First-principles data

1. Ir4Zn3Si [I4/mmm]: r2SCAN meta-GGA crystal density 15.52 g/cc, decomposition energy ΔEd (compound minus competing phases) 5 meV/atom, atomisation energy per atom 5.07 eV atom⁻¹, N(EF) 0.23 per eV per atom
2. monoclinic Lu₈Bi₇O₂₈(AsO₄) [No. 5]: r2SCANh crystal density 9.64 g/cc, decomposition energy ΔEd (compound minus competing phases) 15 meV/atom
3. trigonal La₁₀MgTi₇O₃₀ [No. 143]: r2SCAN+rVV10 crystal density 6.30 g/cc, decomposition energy ΔEd (compound minus competing phases) 9 meV/atom, atomisation energy per atom 7.11 eV atom⁻¹
4. orthorhombic YbBr₂ [No. 61]: r2SCAN meta-GGA crystal density 6.25 g/cc, decomposition energy ΔEd (compound minus competing phases) 29 meV/atom, atomisation energy per atom 3.73 eV atom⁻¹